When triclinic Cs2Sb2STe3 [P1, triclinic] is calculated with GGA-PBEsol, the mean electron effective mass is 0.49 electron masses. We ran optPBE-vdW on tetragonal AgIn4AlSe8 [P-42m, tetragonal] and found that its mean electron effective mass is 0.11 electron masses. We ran GGA-PBEsol on monoclinic Ca2CrSbO6 [C2/m, monoclinic] and found that its mean electron effective mass is 0.60 electron masses. When Lu2S2Te [Immm] is calculated with r²SCAN (remark: doubtful), the mean electron effective mass is 0.35 electron masses. We ran SOGGA on monoclinic Al3PAsSb [Cm, monoclinic] (remark: doubtful) and found that its mean electron effective mass is 0.32 electron masses. We ran GGA-PBEsol on Sr3STe2 [P-3m1] and found that its mean electron effective mass is 0.35 electron masses. When tetragonal MoW3S12 [P4, tetragonal] is calculated with r2SCAN+D3(BJ), the mean electron effective mass is 0.41 electron masses. We ran r²SCAN on tetragonal Ca2ScTaO6 [P4/mmm, tetragonal] and found that its mean electron effective mass is 0.62 electron masses. We ran AK13 on Ba3MoO6 [C2/m] (remark: doubtful) and found that its mean electron effective mass is 1.52 electron masses. We ran r²SCAN on monoclinic BaSr5Se3Te3 [Cm, monoclinic] (remark: doubtful) and found that its mean electron effective mass is 0.38 electron masses. When orthorhombic indium phosphate [Cmmm, orthorhombic] is calculated with GGA-PBEsol, the mean electron effective mass is 0.24 electron masses. When monoclinic InGaSSe [Cm, monoclinic] is calculated with r2SCAN+D3(BJ), the mean electron effective mass is 0.15 electron masses. When BaCa3O4 [P63/mmc] is calculated with GGA-PBEsol, the mean electron effective mass is 0.77 electron masses. When monoclinic Sc2Hf2O7 [C2/m, monoclinic] is calculated with TASK, the mean electron effective mass is 2.01 electron masses. We ran DFT-LDA on Bi2OSe2 [Cmc21] (remark: doubtful) and found that its mean electron effective mass is 0.27 electron masses. When monoclinic SbFeO3 [Pm, monoclinic] is calculated with r²SCAN (remark: not the ground state; doubtful), the mean electron effective mass is 2.61 electron masses. When tetragonal Cd2GeSe4 [I-42m, tetragonal] is calculated with r2SCAN+D3(BJ)-ATM, the mean electron effective mass is 0.19 electron masses. When rhombohedral Ca4N2ClI [R-3m, rhombohedral] is calculated with GAM (remark: doubtful), the mean electron effective mass is 0.68 electron masses. We ran GGA-PBEsol on orthorhombic ScAl2B2N5 [Imm2, orthorhombic] and found that its mean electron effective mass is 0.44 electron masses. When cubic NaBaAs [F-43m, cubic] is calculated with GGA-PBEsol, the mean electron effective mass is 0.20 electron masses. We ran r2SCAN+D4 on orthorhombic RbK2H3 [Immm, orthorhombic] (remark: doubtful) and found that its mean electron effective mass is 0.54 electron masses. When rhombohedral RbInO2 [R-3m, rhombohedral] is calculated with GGA-PBEsol, the mean electron effective mass is 0.27 electron masses. When rhombohedral Pb3GeO8 [R-3, rhombohedral] is calculated with HISS+SOC, the mean electron effective mass is 0.15 electron masses. When cubic NaLi3TiS4 [P-43m, cubic] is calculated with r²SCAN (remark: doubtful), the mean electron effective mass is 2.34 electron masses.